We ran r2SCAN+D3(BJ)+SOC on Sn substituting for Al (SnAl) (site 2 of 4) in rhombohedral Al8MgSr3 [R3m, #160] (1-in-32 replacement) (remark: doubtful: it includes the strain energy of another functional's geometry) and found that its substitution energy E_sub is -0.49 eV.
We ran r²SCAN on Ga substituting for Hg (GaHg) (site 3 of 3) in triclinic Zn2Hg3Cd2Te7 [P1, #1] (1-in-6 replacement) (remark: doubtful) and found that its substitution energy E_sub is 0.31 eV.